Computed values

Task: estimate the r2SCAN meta-GGA result for Cr2(CN2)3 (chromium carbodiimide) in R-3c.
Answer: single-crystal elastic constant C11 133 GPa, single-crystal elastic constant C12 49.1 GPa, single-crystal elastic constant C13 75.0 GPa, single-crystal elastic constant C33 455 GPa, single-crystal elastic constant C44 30.5 GPa and single-crystal elastic constant C14 0.1 GPa

Q: What does r2SCAN meta-GGA give for Pt2BaS3 in P4_12_12?
A: The single-crystal elastic constant C11 is 78.7 GPa, the single-crystal elastic constant C12 is 68.5 GPa, the single-crystal elastic constant C13 is 55.1 GPa, the single-crystal elastic constant C33 is 131 GPa, the single-crystal elastic constant C44 is 17.2 GPa and the single-crystal elastic constant C66 is 7.2 GPa.